Computed values

Q: What does HSE06 with spin-orbit coupling where it matters, at 300 K give for zincblende beryllium selenide (#216)?
A: The density-of-states mass of the holes in HSE06 is 0.90 mₑ.

Task: estimate the HSE06 with spin-orbit coupling where it matters, at 300 K result for ZnSrAsF (#129).
Answer: density-of-states mass of the holes in HSE06 1.10 mₑ